Within DD-r2SCAN + one-dimensional multiphonon theory with HSE06 coupling, a Se-vacancy complex in Si (total spin moment of 1 μB in the +1 charge state and 2 μB in the 0 charge state) (remark: the spin is unsure; the carrier changes its orbital on the way; from an extrapolated curve; such values missed their lab check badly, and real capture can be far faster) is found to have a hole capture cross section by direct multiphonon emission at room temperature for the defect in charge state 0 of 2.9e-16 cm². Interstitial Pt in B-Ta2O5 (C2/c) was studied in r2SCAN with HSE06 band edges (remark: a lower state may be missing; spin-orbit coupling matters here, and is left out; less sure for a partly filled d or f shell; an unsure finite-size correction; the host's gap is unsure), where its charge-state transition level (4+/2+) referenced to the VBM equals 2.58 eV and its charge-state transition level (4+/2+) under the CBM equals 2.16 eV. Within r2SCAN with a full core hole, an O atom (neighbours Ga at 1.81 Å (which has 5 O), Zn at 2.01 Å (4 O), In at 2.09 Å (6 O), In at 2.48 Å (6 O)) in amorphous In-Ga-Zn oxide (In:Ga:Zn = 3:1:2) (defect-free, quenched sample 2, 1 eV broadening, energy scale calibrated to ZnO's measured peak) (remark: such values missed their lab check; a learned potential made the glass) is found to have an E_peak (O K-edge XAS, peak 5 of 5) of 544.7 eV. Within PBEsol ΔSCF on r2SCAN+rVV10 geometries, a Cl atom (in BCl2; bonded to B, and to Ru of the surface) of reacted BCl3 (split into BCl2 (on O and Ru) and Cl (on Ru)) on O-precovered Ru(0001) (0.25 ML, hcp sites, 2×2) (adsorbate coverage of 0.99 per nm²) (remark: its lab check passed, but had no case like this; other products may be lower) is found to have a Cl 2p3/2 core-level binding energy relative to EF (calibrated against one experimental peak) of 199.51 eV. atomic H adsorbed on Rh(111) precovered with 2.0 CN per nm² (1.01 nm² cell) was studied in RPBE//rev-vdW-DF2 (remark: the same calculation in rev-vdW-DF2 missed its lab check on clean surfaces), where its E_form (ref. H₂(g)) equals -0.33 eV and its coverage-induced change in adsorption energy from the clean surface (positive if weaker) equals 0.04 eV. Within r2SCAN+rVV10, a wurtzite ZnO (101̄0) slab model (space group P63mc, 6 cation layers, no substrate) (2×1 in-plane cell, uptake of 5 H₂O per face per 34 Å²) (remark: the same calculation in HSE06 missed its lab check; some molecules are loosely bound and turn easily; sensitive to the arrangement of H; the k-mesh can miss a band edge) is found to have an ionisation potential from the bulk valence band maximum averaged over the two faces of 6.33 eV. Within LDA, Sc,Ta:Hf₀.₅Zr₀.₅O₂, orthorhombic Pbcn, 12.5% Sc + 12.5% Ta on cation sites (stress-free, Hf₁₂Zr₁₂Sc₄Ta₄O₆₄ SQS supercell, one configuration) (remark: not checked against measurements) is found to have a short lattice constant of the pseudocubic cell of 4.884 angstrom, an intermediate pseudocubic lattice parameter of 5.132 angstrom and a longest pseudocubic lattice parameter of 5.616 angstrom. oxygen vacancy (V_O) close to the interface between amorphous Al₂O₃ and amorphous InGa₃Zn₂O₈ (interface 1, depth 4.2 Å into a-Al₂O₃, 4 aluminum neighbors) was studied in HSE06 (remark: one site in one model), where its net spin magnetic moment in charge state +2 equals 0.00 μ_B and its d(Al–Al), shortest across the vacancy in the +2 charge state equals 3.15 angstrom. Within ωB97M-V//ωB97X-D3(BJ), gaseous GeMe2(OAc) (name: (acetato)dimethylgermanium) (remark: not checked against measurements) is found to have an AIE of 5.63 eV. La₃Pt₄Zn₄ (Immm) (structure optimized with r2SCAN, axes chosen so that c > b > a) was studied in r2SCAN + Boltzmann transport with a constant mean free path (remark: this method missed its lab check; the mean Hall coefficient's sign depends on the scattering that is assumed; the bands' parts of the mean Hall coefficient nearly cancel, so unequal scattering could change even its sign; so anisotropic that a polycrystal's value can lie far from the mean), where its ordinary RH at 295 K (H ∥ a, low-field limit, negative if electron-like) equals 2.87 ×10⁻¹⁰ m³/C, its weak-field ordinary Hall coefficient at 295 K with the magnetic field along the b axis equals -1.61 ×10⁻¹⁰ m³/C, its ordinary Hall resistivity per unit field ρH/B at 295 K for weak B along c (negative for electron-like conduction) equals -1.94 ×10⁻¹⁰ m³/C and its orientation-averaged normal Hall coefficient at 295 K (low field, negative for n-type conduction) equals -0.227 ×10⁻¹⁰ m³/C. Within r2SCAN, V_O in a-In-Ga-Zn-O (In:Ga:Zn = 10:1:1) (realization no. 3 of the 177-atom cell, electron chemical potential at the CBM, atomic reference ½O₂) (remark: a learned potential made the glass; not checked against measurements) is found to have a formation energy E^f[X^q] of the lowest-energy site, q = 0 of 2.58 eV. Within r2SCAN, As at the Al position in ScAl₇N₈ (Cm) (ordered compound, not a random alloy, Wyckoff site 2a, 4 × N at d_avg = 1.91 Å) is found to have a Bader charge on As for defect charge state q = +2 of 2.22 e, a Bader charge on As for defect charge state q = 0 of 1.29 e, a Bader charge on As for defect charge state q = -2 of 0.24 e, a Bader charge on As for defect charge state q = -3 of -0.37 e and a Bader charge on As for defect charge state q = -4 of -0.99 e.